At the the study of doping limits (r²SCAN, against HSE06's band edges) level, trigonal Zn5MgO6 (P31m, no. 157) shows a p-type doping limit above the valence-band top of 0.18 eV and a n-type doping limit below the conduction-band bottom of -1.51 eV.

According to the study of doping limits (r²SCAN+rVV10, against HSE06's band edges), tetragonal ordered InAs0.5P0.5 (I-42d, no. 122) has a p-type doping limit above the valence-band top of -0.52 eV and a n-type doping limit below the conduction-band bottom of -1.02 eV.

At the the study of doping limits (r²SCAN, against HSE06's band edges) level, Mg2Zn3TeS4 (R3m) shows a p-type doping limit above the valence-band top of -1.07 eV and a n-type doping limit below the conduction-band bottom of -0.03 eV.

According to the study of doping limits (r²SCAN+rVV10, against HSE06's band edges), chalcopyrite SnMgAs2 (I-42d, no. 122) has a p-type doping limit above the valence-band top of 0.36 eV and a n-type doping limit below the conduction-band bottom of -0.20 eV.

At the the study of doping limits (r²SCAN, against HSE06's band edges) level, Cu3SbS4 (Pmn21) shows a p-type doping limit above the valence-band top of -1.30 eV.

At the the study of doping limits (r²SCAN, against HSE06's band edges) level, costibite CoSbS (Pmn21) shows a p-type doping limit above the valence-band top of -0.85 eV and a n-type doping limit below the conduction-band bottom of -0.56 eV.

At the the study of doping limits (r²SCAN+rVV10, against HSE06's band edges) level, orthorhombic Al2Ba2Se5 (Pbca, no. 61) shows a p-type doping limit above the valence-band top of -0.03 eV, a n-type doping limit below the conduction-band bottom of 0.59 eV and a higher doping limit of 0.59 eV.

At the the study of doping limits (r²SCAN+rVV10, against HSE06's band edges) level, trigonal Nb2LiNaTe4 (P-3m1, no. 164) shows a p-type doping limit above the valence-band top of -1.69 eV and a n-type doping limit below the conduction-band bottom of 1.12 eV.

According to the study of doping limits (r²SCAN+rVV10, against HSE06's band edges), cubic NiHfGe (F-43m, no. 216) has a p-type doping limit above the valence-band top of -0.54 eV and a n-type doping limit below the conduction-band bottom of -0.99 eV.

According to the study of doping limits (r²SCAN, against HSE06's band edges), GeSi4C5 (I-4) has a p-type doping limit above the valence-band top of -0.46 eV, a n-type doping limit below the conduction-band bottom of -1.73 eV and a higher doping limit of -0.46 eV.

According to the study of doping limits (r²SCAN+rVV10, against HSE06's band edges), BeSnP2 (I-42d) has a p-type doping limit above the valence-band top of -0.09 eV and a n-type doping limit below the conduction-band bottom of -0.01 eV.

At the the study of doping limits (r²SCAN+rVV10, against HSE06's band edges) level, cubic ordered Cs0.125K0.875Si (Pa-3, no. 205) shows a p-type doping limit above the valence-band top of 1.07 eV, a n-type doping limit below the conduction-band bottom of 0.66 eV and a lower doping limit of 0.66 eV.

According to the study of doping limits (r²SCAN+rVV10, against HSE06's band edges), hexagonal WB2S4 (P-6, no. 174) has a p-type doping limit above the valence-band top of -1.17 eV.

According to the study of doping limits (r²SCAN+rVV10, against HSE06's band edges), orthorhombic CuYS2 (Pnma, no. 62) has a p-type doping limit above the valence-band top of 0.58 eV and a n-type doping limit below the conduction-band bottom of 1.21 eV.

At the the study of doping limits (r²SCAN, against HSE06's band edges) level, monoclinic In2SiO5 (C2/c, no. 15) shows a p-type doping limit above the valence-band top of 1.17 eV and a n-type doping limit below the conduction-band bottom of -1.26 eV.

According to the study of doping limits (r²SCAN+rVV10, against HSE06's band edges), orthorhombic ordered W0.5Mo0.5Te2 (Pmmn, no. 59) has a p-type doping limit above the valence-band top of -0.74 eV and a n-type doping limit below the conduction-band bottom of -0.58 eV.

According to the study of doping limits (r²SCAN, against HSE06's band edges), CsDyTe2 (R-3m) has a p-type doping limit above the valence-band top of -0.53 eV and a n-type doping limit below the conduction-band bottom of -0.78 eV.

According to the study of doping limits (r²SCAN, against HSE06's band edges), hexagonal Be3PbO4 (P-62c, no. 190) has a p-type doping limit above the valence-band top of 0.88 eV and a n-type doping limit below the conduction-band bottom of 2.05 eV.

According to the study of doping limits (r²SCAN+rVV10, against HSE06's band edges), tetragonal ordered Mg0.5Cd0.5Te (I-42d, no. 122) has a p-type doping limit above the valence-band top of 0.13 eV, a n-type doping limit below the conduction-band bottom of 0.12 eV and a higher doping limit of 0.13 eV.

According to the study of doping limits (r²SCAN, against HSE06's band edges), Cu4GeO4 (I-4m2) has a p-type doping limit above the valence-band top of -0.21 eV.

At the the study of doping limits (r²SCAN+rVV10, against HSE06's band edges) level, tetragonal MgGeSb2 (I-42d, no. 122) shows a p-type doping limit above the valence-band top of -0.10 eV and a n-type doping limit below the conduction-band bottom of 0.13 eV.

According to the study of doping limits (r²SCAN, against HSE06's band edges), KCuSc2S4 (Cmcm) has a p-type doping limit above the valence-band top of -0.26 eV and a n-type doping limit below the conduction-band bottom of 0.28 eV.

According to the study of doping limits (r²SCAN, against HSE06's band edges), monoclinic bismuth antimonate (P2/c, no. 13) has a p-type doping limit above the valence-band top of 0.75 eV and a n-type doping limit below the conduction-band bottom of 0.54 eV.

According to the study of doping limits (r²SCAN, against HSE06's band edges), cubic Al5Bi3O12 (Ia-3d, no. 230) has a p-type doping limit above the valence-band top of 0.46 eV.